Calculated properties

Within PET-OMAD-S (machine-learned potential), tetragonal CdRu$_2$Y$_3$ (P4/mmm) is found to have an enthalpy of formation of -0.35 eV atom⁻¹. Within r²SCAN, PdAuSn8 (P2/c) (2 + 2 superlattice) is found to have a mean interatomic distance between gold and its 8 nearest neighbouring atoms of 2.897 angstrom and a mean interatomic distance between palladium and its 8 nearest neighbouring atoms of 2.812 angstrom. Within r²SCAN, tetragonal GaYSiGe (P4/mmm) (2:2 superlattice) is found to have a V/N of 19.0 Å^3/atom. tetragonal SnZrO$_4$ (P$\bar{4}$2$_1$m) (2:2 superlattice) was studied in PBEsol, where its effective mass of electrons equals 0.55 mₑ. trigonal SiGeS$_4$ (P$\bar{3}$m1) (1:1 superlattice) was studied in TM, where its effective mass of electrons equals 0.41 mₑ. Within HISS, orthorhombic AlTi$_2$HfN (Cmcm) is found to have a calculated band gap of 0.00 eV. Mg2Co2Ga3 (C2/m) was studied in PET-OMat-S (machine-learned potential), where its enthalpy of formation equals -0.22 eV atom⁻¹. A sheet of LaFI2 (two layers, parallel, I over I) was studied in r²SCAN+D3(BJ), where its E$_{vac}$ − E$_{VBM}$ equals 6.77 eV. tetragonal In$_3$AgSb$_2$Se$_2$ (P$\bar{4}$m2) was studied in r²SCAN, where its lattice constant a equals 4.507 angstrom, its c equals 12.45 angstrom, its crystal density equals 5.604 g cm⁻³, its mean nearest-neighbour distance equals 2.722 angstrom and its mean interatomic distance between antimony and its 4 nearest neighbouring atoms equals 2.808 angstrom. Within r²SCAN, tetragonal Bi$_2$NiRhSr (P4/nmm) is found to have a calculated band gap of 0.00 eV. Sr4AgAuO4F2 (C2/m) was studied in HSE06 (remark: doubtful), where its m$_h$* (harmonic average over directions) equals 8.499 mₑ. Within MACE-MPA-0 (machine-learned potential), trigonal AgPt$_2$ (P$\bar{3}$m1) is found to have a G$_H$ of 53.36 GPa, an E$_{Hill}$ of 146.1 GPa, a C$_{11}$ of 301.4 GPa, a C$_{12}$ of 153.0 GPa, a C$_{13}$ of 130.2 GPa and a C$_{33}$ of 251.9 GPa.